Calculated properties

Calculations on orthorhombic Ag2STe in Cmc2_1, No. 36 with HSE06 yield a calculated band gap of 0.00 eV. Calculations on orthorhombic CoW in Pmma, No. 51 ((001) plane strained biaxially by +1.5%, remaining dimensions unchanged) with r2SCAN yield a mean distance to the nearest neighbour of 2.587 Å, a shortest distance from W to its first shell of neighbours of 2.587 Å and a longest distance from W to its first shell of neighbours of 2.755 Å. Calculations on orthorhombic Ge2Si5Sn in Pmm2, No. 25 (ε_biax = -1.2% in the (100) plane) with OFR2 yield an energy relative to the unstrained cell of 3.924 meV/atom and a mean in-plane stress, positive in tension of -2.341 GPa. With PET-OMat-S+D3(BJ) (machine-learned potential), we obtain for hexagonal AsNa2PRb4 in P-6m2, No. 187 a formation energy of -0.31 eV/atom. Calculations on rhombohedral AlAs3Ga4P2 in R3m, No. 160 with LDA (remark: doubtful: it includes the strain energy of another functional's geometry) yield a formation energy of -0.38 eV/atom. Calculations on Ca3W2N6 in I4/mmm with PBEsol yield a lowest optical phonon at the zone centre (negative if imaginary) of 70.00 cm⁻¹. Calculations on tetragonal Al4Nb5TiW2 in I4mm, No. 107 (sheared by +3.6% between the [110] and [001] axes) with r2SCAN yield a lowest optical phonon at the zone centre (negative if imaginary) of 44.35 cm⁻¹. Calculations on orthorhombic Au4Pt2Rh3 in Fmm2, No. 42 with PET-OMat-S (machine-learned potential) yield a formation energy of 0.13 eV/atom. With vdW-DF-cx, we obtain for cubic CsN2P in Fd-3m, No. 227 a mean electron effective mass of 0.43 m_e. Calculations on orthorhombic AsLaMn2Sb in Cmcm, No. 63 with PBEsol (remark: without LO-TO splitting) yield a highest zone-center phonon frequency of 278 cm-1. Calculations on monoclinic Ag3F7Si in Cm, No. 8 (ε_biax = +3% in the (100) plane) with DD-r2SCANH+SOC yield a calculated band gap of 5.06 eV. With r2SCAN, we obtain for ZnPb4SSe4 in Imm2 a mean electron effective mass of 0.24 m_e. Calculations on cubic PSc4Se3 in Pm-3m, No. 221 with PBEsol yield a lowest optical phonon at the zone centre (negative if imaginary) of 71.39 cm⁻¹. With PBEsol, we obtain for monoclinic Al2Ca2Ga2SSe7 in Pm, No. 6 a mean electron effective mass of 0.46 m_e. With HSE06, we obtain for orthorhombic BaLiN in Pnma, No. 62 a calculated smallest direct gap of 1.243 eV. Calculations on AgBS2 in C2/c with LDA yield a lowest optical phonon at the zone centre (negative if imaginary) of 20.84 cm⁻¹. With r2SCAN, we obtain for Nb3Ge2Sn in P3m1 a volume of 21.7 Å³/atom. Calculations on trigonal BaO3Sr2 in P-3m1, No. 164 with r2SCAN50 yield a calculated smallest direct gap of 7.241 eV. Calculations on monoclinic AsB4P3 in Cm, No. 8 with PBEsol yield a bulk modulus of 162 GPa. With vdW-DF2, we obtain for orthorhombic Mg3Pd6Ti2Zr in Immm, No. 71 a density of states within about 0.4 eV of the Fermi level of 0.878 states/eV per atom. Calculations on rhombohedral Cd3Mg2S3Se2 in R3m, No. 160 (ε_biax = +3% in the (0001) plane) with HSE06 yield a calculated smallest direct gap of 1.957 eV, an energy relative to the unstrained cell of 13.49 meV/atom and a mean in-plane stress, positive in tension of 2.733 GPa. Calculations on rhombohedral Ga3InMg2O8 in R-3m, No. 166 with PBEsol yield a shear modulus (Hill average) of 72.10 GPa, a Young's modulus (Hill average) of 188.6 GPa, an elastic constant C11 of 272.5 GPa, an elastic constant C12 of 113.7 GPa and an elastic constant C13 of 97.31 GPa. Calculations on cubic SiZr in Fm-3m, No. 225 with MS2 yield a density of states within about 0.2 eV of the Fermi level of 0.236 states/eV per atom and a mean Fermi velocity of 4.529 10⁵ m/s. With PBEsol, we obtain for Y3Ru2Au in P4/mmm (+3% uniaxial strain along [100], other dimensions held) a lowest optical phonon at the zone centre (negative if imaginary) of 54.92 cm⁻¹.